Computed values

1. Hf4Al2CF [P-3m1], on the lattice of Hf4Al2CN: HSE06 calculated bandgap 0.00 eV
2. ordered AlSCl0.5Br0.5 [Cm], +2.4% biaxial strain in the (010) plane, other dimensions held: HISS calculated bandgap 5.02 eV
3. BaCaPBr [R3m], on the lattice of BaCaPCl: AM05 calculated bandgap 1.40 eV
4. AgCuIn [I4mm], -3% biaxial strain in the (100) plane: HSE06 calculated bandgap 0.00 eV